Simulation summary

Q: What does r2SCAN+rVV10 shifted to the HSE06 gap give for K2CaSnTe4 (space group I-42m)?
A: The calculated energy difference ΔE (absorption onset minus band gap) is 0.64 eV, the photon energy hν at the 10 per micron onset of direct absorption is 2.61 eV, the α_dir(589 nm) is 0.16 per μm and the ideal solar conversion efficiency of a 0.5 micron thick PV cell without phonon-assisted absorption is 12.0 %.